Relaxed structures from a DFT study of interstitial Mg at the threading edge (a-type) dislocation in AlN (P63mc)

They can include metastable forms and reference structures, such as a clean host or a free molecule. Learned potentials proposed many of the starting structures, and made any amorphous part.

The defect in the dipole's cell (Al340MgN340, charge +2), relaxed in r2SCAN:
681
Lattice="26.4386 0 -0.0002 1.6211 26.9622 -0.0001 0 0 9.9566" pbc="T T T"
Al 23.689 13.537 0.01
Al 20.71 13.557 0.004
Al 26.617 13.733 0
Al 22.212 16.133 0.04
Al 19.288 16.375 0.004
Al 25.1 16.355 0.013
Al 1.557 16.641 0
Al 20.86 18.752 0.034
Al 23.518 18.973 0.033
Al 18.017 19.322 0.002
Al 26.368 19.288 0.018
Al 22.163 24.448 0.001
Al 25.559 24.577 0.006
Mg 21.7 20.859 1.58
N 8.987 9.051 1.816
N 20.88 19.026 1.808
N 20.022 21.957 1.781
N 22.184 0.131 1.909
N 18.912 0.171 1.904
N 25.498 0.256 1.904
N 2.387 0.433 1.898
N 15.58 0.369 1.897
N 5.699 0.598 1.897
N 12.266 0.563 1.896
N 8.982 0.663 1.897
N 20.567 2.805 1.898
N 23.801 2.816 1.899
N 0.641 2.929 1.898
N 17.32 2.887 1.897
N 3.96 3.103 1.897
N 14.013 3.073 1.896
N 7.317 3.305 1.899
N 10.662 3.292 1.898
N 19.008 5.503 1.893
N 22.186 5.465 1.893
N 25.374 5.508 1.895
N 2.164 5.638 1.898
N 15.801 5.624 1.896
N 12.516 5.847 1.902
N 5.463 5.859 1.905
N 8.99 6.239 1.93
N 20.661 8.173 1.886
N 23.725 8.169 1.887
N 17.619 8.27 1.884
N 26.778 8.262 1.886
N 3.34 8.452 1.88
N 14.631 8.454 1.878
N 6.214 8.744 1.853
N 11.759 8.738 1.852
N 19.217 10.942 1.881
N 22.196 10.867 1.884
N 25.182 10.922 1.884
N 1.69 11.105 1.882
N 16.278 11.127 1.878
N 4.592 11.361 1.872
N 13.377 11.366 1.868
N 7.489 11.61 1.854
N 10.484 11.61 1.852
N 20.726 13.6 1.881
N 23.675 13.576 1.886
N 17.811 13.801 1.88
N 26.599 13.756 1.885
N 3.062 14.012 1.881
N 14.904 14.03 1.874
N 5.991 14.224 1.87
N 11.979 14.23 1.866
N 8.985 14.298 1.864
N 22.212 16.236 1.899
N 25.097 16.366 1.889
N 19.324 16.455 1.886
N 1.536 16.672 1.892
N 16.427 16.702 1.877
N 4.48 16.868 1.879
N 13.484 16.883 1.873
N 7.476 16.971 1.873
N 10.491 16.976 1.871
N 23.593 19.002 1.919
N 26.384 19.323 1.911
N 18.032 19.358 1.882
N 2.901 19.509 1.884
N 15.063 19.533 1.876
N 5.924 19.624 1.88
N 12.039 19.639 1.877
N 8.982 19.67 1.878
N 24.303 21.835 1.907
N 16.879 22.116 1.887
N 27.564 22.109 1.868
N 4.244 22.223 1.887
N 7.4 22.311 1.886
N 10.555 22.326 1.885
N 13.71 22.261 1.886
N 22.165 24.363 1.926
N 25.562 24.538 1.923
N 18.75 24.64 1.899
N 2.46 24.747 1.898
N 15.451 24.822 1.892
N 5.732 24.889 1.894
N 12.201 24.947 1.892
N 8.973 24.969 1.892
Al 18.401 21.126 2.442
Al 26.164 21.123 2.427
Al 18.93 1.999 2.476
Al 22.183 1.957 2.479
Al 25.465 2.06 2.479
Al 2.338 2.225 2.478
Al 15.626 2.174 2.474
Al 5.669 2.402 2.476
Al 12.301 2.372 2.473
Al 8.986 2.479 2.474
Al 20.588 4.61 2.479
Al 23.788 4.62 2.48
Al 0.579 4.724 2.48
Al 17.379 4.693 2.477
Al 3.855 4.89 2.481
Al 14.116 4.867 2.478
Al 7.217 5.096 2.498
Al 10.765 5.086 2.497
Al 19.107 7.301 2.482
Al 22.191 7.261 2.483
Al 25.283 7.303 2.484
Al 1.914 7.427 2.485
Al 16.052 7.42 2.481
Al 4.911 7.62 2.485
Al 13.063 7.614 2.481
Al 7.73 7.927 2.489
Al 10.24 7.92 2.487
Al 20.684 9.959 2.485
Al 23.706 9.954 2.486
Al 17.689 10.063 2.481
Al 26.712 10.051 2.485
Al 3.229 10.245 2.48
Al 14.743 10.252 2.476
Al 6.126 10.515 2.473
Al 11.847 10.512 2.47
Al 8.987 10.748 2.468
Al 22.195 12.635 2.491
Al 19.213 12.719 2.484
Al 25.187 12.694 2.49
Al 1.689 12.89 2.484
Al 16.284 12.92 2.477
Al 4.595 13.143 2.477
Al 13.377 13.151 2.472
Al 7.507 13.356 2.475
Al 10.466 13.357 2.473
Al 23.69 15.322 2.508
Al 20.706 15.355 2.495
Al 26.626 15.522 2.495
Al 17.796 15.585 2.483
Al 3.078 15.797 2.483
Al 14.894 15.819 2.473
Al 6.009 15.993 2.478
Al 11.961 16.001 2.473
Al 8.986 16.064 2.474
Al 22.193 17.968 2.533
Al 25.106 18.093 2.494
Al 19.374 18.241 2.484
Al 1.507 18.455 2.497
Al 16.48 18.493 2.475
Al 4.454 18.647 2.479
Al 7.467 18.748 2.474
Al 13.515 18.665 2.473
Al 10.5 18.753 2.473
Al 2.738 21.286 2.477
Al 15.236 21.313 2.467
Al 5.851 21.406 2.473
Al 12.107 21.423 2.47
Al 8.98 21.453 2.471
Al 23.948 23.632 2.507
Al 20.366 23.696 2.455
Al 17.036 23.912 2.465
Al 27.309 23.877 2.48
Al 4.141 24.009 2.473
Al 7.372 24.1 2.472
Al 10.577 24.117 2.471
Al 13.786 24.053 2.47
Al 22.163 26.247 2.479
Al 18.818 26.445 2.472
Al 25.496 26.353 2.483
Al 2.393 26.534 2.479
Al 15.499 26.626 2.471
Al 5.7 26.684 2.474
Al 8.972 26.77 2.472
Al 12.222 26.75 2.471
Al 23.847 20.446 2.983
N 7.7 7.833 4.34
N 10.272 7.828 4.339
N 8.987 10.718 4.324
N 7.514 13.338 4.349
N 10.459 13.338 4.348
N 25.857 21.058 4.347
N 18.929 2.013 4.388
N 22.183 1.969 4.39
N 25.463 2.078 4.388
N 2.334 2.247 4.387
N 15.628 2.195 4.384
N 5.671 2.425 4.39
N 12.3 2.393 4.388
N 8.986 2.498 4.389
N 20.589 4.62 4.382
N 23.787 4.631 4.383
N 0.573 4.74 4.383
N 17.383 4.705 4.382
N 3.848 4.909 4.386
N 14.123 4.884 4.384
N 7.23 5.126 4.393
N 10.752 5.115 4.391
N 19.113 7.299 4.373
N 22.192 7.263 4.376
N 25.277 7.305 4.375
N 1.898 7.421 4.371
N 16.068 7.41 4.369
N 4.878 7.596 4.362
N 13.096 7.588 4.36
N 20.683 9.954 4.372
N 23.707 9.951 4.374
N 26.716 10.042 4.372
N 17.685 10.05 4.368
N 3.232 10.229 4.367
N 14.741 10.234 4.364
N 6.129 10.487 4.352
N 11.844 10.484 4.35
N 22.195 12.631 4.375
N 19.201 12.705 4.369
N 25.197 12.687 4.374
N 1.699 12.881 4.372
N 16.275 12.905 4.366
N 4.606 13.125 4.364
N 13.367 13.132 4.359
N 20.693 15.333 4.37
N 23.703 15.314 4.38
N 26.619 15.531 4.38
N 17.796 15.579 4.37
N 3.08 15.784 4.372
N 14.891 15.805 4.364
N 6.013 15.982 4.362
N 11.956 15.988 4.358
N 8.985 16.054 4.357
N 22.198 17.895 4.392
N 19.403 18.244 4.375
N 25.027 18.156 4.378
N 1.463 18.446 4.383
N 16.504 18.484 4.367
N 4.435 18.642 4.371
N 7.461 18.745 4.367
N 10.501 18.75 4.365
N 13.524 18.657 4.366
N 18.429 21.133 4.365
N 2.647 21.283 4.388
N 15.257 21.314 4.375
N 5.823 21.411 4.379
N 12.115 21.426 4.374
N 8.975 21.459 4.375
N 23.901 23.633 4.437
N 20.383 23.7 4.377
N 17.053 23.922 4.384
N 27.262 23.85 4.395
N 4.12 24.017 4.385
N 7.366 24.113 4.381
N 10.58 24.129 4.38
N 13.796 24.064 4.381
N 22.157 26.255 4.399
N 25.488 26.364 4.399
N 2.38 26.543 4.391
N 18.822 26.467 4.384
N 15.502 26.644 4.385
N 5.695 26.703 4.387
N 8.973 26.788 4.385
N 12.224 26.767 4.384
N 22.909 20.605 4.503
Al 5.45 5.868 4.94
Al 12.526 5.857 4.937
Al 8.985 6.297 4.858
Al 8.987 8.991 4.938
Al 18.904 0.219 4.966
Al 22.188 0.173 4.97
Al 25.504 0.293 4.97
Al 15.567 0.41 4.963
Al 2.389 0.462 4.967
Al 5.701 0.624 4.962
Al 12.258 0.591 4.96
Al 8.98 0.686 4.959
Al 20.567 2.832 4.966
Al 23.806 2.845 4.966
Al 17.315 2.919 4.961
Al 0.645 2.96 4.965
Al 3.96 3.131 4.961
Al 14.008 3.103 4.958
Al 7.317 3.333 4.953
Al 10.659 3.321 4.952
Al 19.011 5.516 4.962
Al 22.187 5.479 4.965
Al 25.373 5.523 4.964
Al 15.808 5.638 4.955
Al 2.157 5.652 4.958
Al 20.661 8.169 4.969
Al 23.725 8.166 4.97
Al 17.619 8.261 4.966
Al 26.778 8.256 4.969
Al 3.336 8.437 4.966
Al 14.635 8.438 4.963
Al 6.22 8.707 4.955
Al 11.754 8.702 4.952
Al 19.206 10.921 4.972
Al 22.196 10.851 4.977
Al 25.191 10.905 4.976
Al 1.704 11.085 4.971
Al 16.265 11.105 4.965
Al 4.609 11.335 4.964
Al 13.362 11.339 4.96
Al 7.503 11.578 4.958
Al 10.471 11.578 4.957
Al 23.686 13.546 4.988
Al 20.711 13.565 4.982
Al 26.616 13.734 4.98
Al 17.793 13.774 4.97
Al 3.086 13.984 4.971
Al 14.883 14.003 4.963
Al 6.009 14.2 4.965
Al 11.962 14.206 4.961
Al 8.986 14.279 4.96
Al 22.2 16.157 4.995
Al 19.317 16.418 4.978
Al 25.099 16.361 5
Al 1.557 16.639 4.983
Al 16.409 16.677 4.969
Al 4.495 16.847 4.971
Al 13.471 16.861 4.964
Al 7.482 16.957 4.965
Al 10.487 16.961 4.963
Al 18.039 19.34 4.975
Al 26.356 19.278 4.998
Al 2.889 19.488 4.98
Al 15.065 19.516 4.968
Al 5.921 19.617 4.969
Al 12.037 19.631 4.965
Al 8.981 19.665 4.965
Al 16.852 22.136 4.966
Al 27.444 22.072 4.976
Al 4.217 22.229 4.972
Al 7.393 22.319 4.966
Al 10.552 22.333 4.963
Al 13.704 22.269 4.963
Al 22.159 24.442 4.982
Al 25.554 24.579 4.984
Al 18.72 24.7 4.968
Al 2.452 24.76 4.973
Al 5.732 24.909 4.966
Al 15.437 24.851 4.965
Al 8.972 24.987 4.963
Al 12.195 24.967 4.962
Al 20.916 18.928 5.117
Al 23.525 18.916 5.128
Al 24.147 21.885 5.136
Al 19.855 22.088 5.11
N 6.214 8.744 6.832
N 11.759 8.739 6.83
N 8.987 9.051 6.794
N 4.592 11.361 6.85
N 13.377 11.367 6.846
N 7.489 11.61 6.832
N 10.484 11.61 6.831
N 5.991 14.225 6.848
N 11.979 14.23 6.844
N 8.986 14.298 6.842
N 10.492 16.976 6.849
N 18.042 19.363 6.85
N 22.181 0.136 6.887
N 18.909 0.181 6.883
N 25.492 0.249 6.882
N 2.38 0.424 6.876
N 15.577 0.374 6.873
N 5.696 0.595 6.875
N 12.265 0.563 6.874
N 8.981 0.663 6.875
N 20.567 2.807 6.876
N 23.801 2.816 6.877
N 0.64 2.927 6.876
N 17.318 2.89 6.876
N 3.958 3.1 6.876
N 14.012 3.074 6.874
N 7.316 3.304 6.877
N 10.662 3.292 6.876
N 19.007 5.504 6.872
N 22.186 5.465 6.872
N 25.374 5.508 6.873
N 2.164 5.637 6.876
N 15.801 5.625 6.874
N 12.516 5.848 6.88
N 5.462 5.858 6.883
N 8.99 6.239 6.908
N 20.661 8.172 6.864
N 23.725 8.168 6.866
N 17.618 8.27 6.862
N 26.779 8.261 6.864
N 3.34 8.453 6.859
N 14.631 8.456 6.856
N 19.216 10.94 6.858
N 22.196 10.865 6.862
N 25.183 10.921 6.862
N 1.69 11.107 6.86
N 16.279 11.13 6.856
N 20.723 13.592 6.86
N 23.679 13.57 6.862
N 17.816 13.809 6.857
N 26.596 13.762 6.865
N 3.063 14.013 6.86
N 14.905 14.031 6.852
N 22.208 16.189 6.852
N 25.089 16.397 6.879
N 19.345 16.477 6.859
N 1.537 16.671 6.87
N 16.43 16.705 6.857
N 4.479 16.868 6.857
N 13.486 16.883 6.851
N 7.475 16.971 6.851
N 20.97 19.141 6.931
N 26.363 19.313 6.879
N 2.889 19.502 6.862
N 15.068 19.532 6.855
N 5.918 19.622 6.858
N 12.039 19.639 6.855
N 8.98 19.669 6.856
N 20.01 21.962 6.89
N 27.419 22.044 6.874
N 16.87 22.116 6.861
N 4.208 22.213 6.868
N 7.389 22.308 6.865
N 10.551 22.325 6.863
N 13.707 22.261 6.862
N 22.15 24.396 6.906
N 25.53 24.522 6.898
N 2.436 24.721 6.878
N 18.746 24.653 6.872
N 15.45 24.823 6.873
N 5.723 24.882 6.872
N 12.199 24.947 6.87
N 8.97 24.967 6.87
N 23.576 18.973 6.958
N 24.121 21.8 7.007
Al 11.847 10.513 7.448
Al 8.987 10.748 7.446
Al 19.403 18.273 7.449
Al 18.4 21.129 7.424
Al 2.672 21.276 7.444
Al 15.234 21.314 7.441
Al 5.833 21.404 7.449
Al 12.105 21.423 7.447
Al 8.975 21.453 7.449
Al 20.369 23.7 7.438
Al 17.041 23.911 7.437
Al 10.576 24.117 7.449
Al 13.786 24.052 7.447
Al 18.815 26.451 7.445
Al 15.499 26.627 7.448
Al 12.221 26.75 7.449
Al 18.929 2.004 7.455
Al 22.183 1.959 7.457
Al 25.464 2.055 7.458
Al 2.335 2.219 7.456
Al 15.625 2.177 7.452
Al 5.668 2.4 7.454
Al 12.301 2.373 7.451
Al 8.985 2.478 7.452
Al 20.588 4.612 7.457
Al 23.788 4.62 7.458
Al 0.578 4.722 7.458
Al 17.378 4.695 7.455
Al 3.854 4.888 7.459
Al 14.115 4.868 7.456
Al 7.216 5.096 7.476
Al 10.764 5.086 7.475
Al 19.106 7.301 7.46
Al 22.192 7.261 7.461
Al 25.283 7.303 7.462
Al 1.914 7.426 7.463
Al 16.052 7.42 7.459
Al 4.911 7.62 7.463
Al 13.063 7.614 7.459
Al 7.731 7.926 7.467
Al 10.24 7.92 7.465
Al 20.684 9.958 7.462
Al 23.706 9.953 7.464
Al 17.688 10.063 7.459
Al 26.713 10.05 7.463
Al 3.228 10.245 7.458
Al 14.744 10.254 7.453
Al 6.126 10.515 7.451
Al 22.196 12.633 7.468
Al 19.21 12.716 7.462
Al 25.189 12.692 7.469
Al 1.688 12.894 7.462
Al 16.287 12.924 7.453
Al 4.594 13.144 7.455
Al 13.378 13.152 7.45
Al 7.507 13.356 7.453
Al 10.466 13.357 7.451
Al 20.702 15.344 7.473
Al 23.698 15.315 7.481
Al 26.618 15.536 7.471
Al 17.807 15.597 7.453
Al 3.075 15.798 7.463
Al 14.897 15.82 7.452
Al 6.008 15.994 7.456
Al 11.962 16.001 7.452
Al 8.985 16.064 7.452
Al 22.209 17.887 7.497
Al 25.079 18.145 7.525
Al 1.484 18.459 7.468
Al 16.491 18.495 7.452
Al 4.445 18.648 7.458
Al 7.464 18.749 7.452
Al 13.517 18.664 7.45
Al 10.5 18.754 7.45
Al 25.922 21.053 7.493
Al 23.894 23.637 7.502
Al 27.27 23.84 7.454
Al 4.127 24 7.452
Al 7.367 24.098 7.45
Al 22.157 26.257 7.458
Al 25.487 26.344 7.461
Al 2.382 26.518 7.455
Al 5.696 26.679 7.452
Al 8.971 26.768 7.45
Al 22.721 20.527 7.554
N 1.899 7.421 9.349
N 16.068 7.409 9.347
N 4.878 7.596 9.34
N 13.095 7.587 9.338
N 7.699 7.833 9.318
N 10.272 7.828 9.317
N 17.684 10.048 9.346
N 26.717 10.04 9.35
N 3.233 10.228 9.345
N 14.739 10.231 9.342
N 6.129 10.487 9.33
N 11.843 10.484 9.328
N 8.987 10.718 9.303
N 19.199 12.701 9.347
N 1.7 12.88 9.35
N 16.269 12.897 9.343
N 4.606 13.125 9.342
N 13.364 13.13 9.337
N 7.514 13.338 9.327
N 10.457 13.338 9.326
N 17.776 15.556 9.34
N 14.883 15.801 9.342
N 6.013 15.981 9.34
N 11.953 15.987 9.336
N 8.984 16.053 9.335
N 22.233 17.841 9.344
N 19.324 18.175 9.317
N 16.483 18.479 9.346
N 7.461 18.745 9.345
N 10.498 18.749 9.343
N 13.515 18.655 9.343
N 18.358 21.11 9.341
N 18.93 2.016 9.367
N 22.184 1.971 9.369
N 25.463 2.078 9.366
N 2.335 2.248 9.364
N 15.625 2.2 9.363
N 5.671 2.425 9.368
N 12.3 2.394 9.366
N 8.986 2.499 9.367
N 20.59 4.62 9.361
N 23.787 4.632 9.361
N 0.573 4.74 9.361
N 17.383 4.706 9.36
N 3.848 4.91 9.364
N 14.122 4.886 9.362
N 7.23 5.127 9.371
N 10.752 5.115 9.369
N 19.113 7.299 9.352
N 22.192 7.262 9.354
N 25.278 7.304 9.353
N 23.708 9.949 9.352
N 20.683 9.952 9.35
N 22.195 12.627 9.352
N 25.2 12.682 9.353
N 20.694 15.327 9.355
N 23.706 15.299 9.357
N 26.623 15.528 9.356
N 3.081 15.784 9.352
N 25.045 18.15 9.398
N 1.469 18.448 9.361
N 4.439 18.641 9.35
N 25.921 21.071 9.406
N 2.667 21.282 9.352
N 15.236 21.314 9.352
N 5.829 21.411 9.354
N 12.11 21.426 9.352
N 8.975 21.459 9.352
N 23.901 23.639 9.42
N 20.364 23.762 9.355
N 17.056 23.92 9.365
N 27.268 23.862 9.368
N 4.122 24.019 9.364
N 7.367 24.114 9.359
N 10.579 24.13 9.358
N 13.794 24.065 9.359
N 22.16 26.262 9.383
N 25.488 26.364 9.376
N 2.382 26.548 9.366
N 18.815 26.486 9.362
N 15.502 26.645 9.363
N 5.696 26.704 9.364
N 8.973 26.788 9.362
N 12.223 26.768 9.362
N 22.721 20.649 9.491
Al 8.985 6.297 9.836
Al 18.905 0.222 9.943
Al 22.191 0.175 9.948
Al 25.506 0.294 9.946
Al 15.563 0.418 9.941
Al 2.39 0.465 9.944
Al 5.701 0.625 9.94
Al 12.257 0.592 9.938
Al 8.979 0.686 9.938
Al 20.568 2.833 9.944
Al 23.807 2.846 9.944
Al 17.314 2.92 9.939
Al 0.645 2.96 9.942
Al 3.961 3.132 9.939
Al 14.007 3.106 9.936
Al 7.317 3.333 9.931
Al 10.658 3.322 9.93
Al 19.011 5.516 9.941
Al 22.188 5.478 9.943
Al 25.373 5.523 9.942
Al 15.808 5.637 9.934
Al 2.157 5.652 9.936
Al 5.45 5.869 9.918
Al 12.525 5.858 9.915
Al 20.661 8.168 9.947
Al 23.726 8.165 9.948
Al 17.619 8.26 9.944
Al 26.779 8.255 9.947
Al 3.336 8.437 9.944
Al 14.634 8.437 9.941
Al 6.22 8.707 9.933
Al 11.753 8.701 9.93
Al 8.987 8.991 9.916
Al 1.704 11.084 9.949
Al 16.262 11.101 9.943
Al 4.609 11.335 9.942
Al 13.361 11.338 9.938
Al 7.502 11.578 9.936
Al 10.471 11.578 9.935
Al 17.785 13.761 9.948
Al 3.086 13.984 9.949
Al 14.88 14 9.941
Al 6.009 14.2 9.943
Al 11.961 14.205 9.939
Al 8.986 14.279 9.938
Al 16.401 16.671 9.944
Al 4.496 16.847 9.949
Al 13.466 16.861 9.942
Al 7.481 16.957 9.943
Al 10.485 16.961 9.941
Al 15.052 19.515 9.945
Al 5.924 19.618 9.946
Al 12.032 19.631 9.943
Al 8.98 19.666 9.943
Al 24.2 21.829 9.938
Al 16.821 22.132 9.945
Al 19.753 22.142 9.942
Al 27.483 22.084 9.923
Al 4.226 22.23 9.942
Al 7.395 22.32 9.942
Al 10.55 22.334 9.941
Al 13.695 22.27 9.942
Al 18.712 24.729 9.948
Al 2.456 24.767 9.947
Al 5.733 24.911 9.944
Al 15.436 24.853 9.941
Al 8.972 24.988 9.941
Al 12.194 24.968 9.94
Al 22.196 10.848 9.955
Al 19.205 10.918 9.951
Al 25.192 10.902 9.955
Al 2.895 19.492 9.951
